{"compound": "amorphous MgAl2O4", "system": "one Ne atom, at one cell's bottleneck, in a ring of 2 Al, 2 Mg and 4 O atoms, centred 1.86 Å from the nearest atom of the undisturbed glass, closest contact Ne to Al 2.13 Å", "method": "rev-vdW-DF2 on r²SCAN+rVV10 geometries", "remark": "not checked against measurements; a learned potential made the glass", "energy barrier for permeation from the gas phase to the highest saddle point on the most favourable path through the glass [eV]": 2.41, "percolation barrier for diffusion through the glass, measured from the deepest site [eV]": 2.22}
{"compound": "GeO2 in the amorphous state", "system": "one He atom", "method": "PBE0-D3(BJ) on r²SCAN+rVV10 geometries", "remark": "not checked against measurements; a learned potential made the glass", "median of ETS − E_gas for permeation over 5 cells (TS: highest point of the easiest path through the glass, gas: free-gas reference state) [eV]": 0.20, "median migration energy Em of 5 model cells (deepest site to the peak of the lowest-barrier path across the glass) [eV]": 0.24}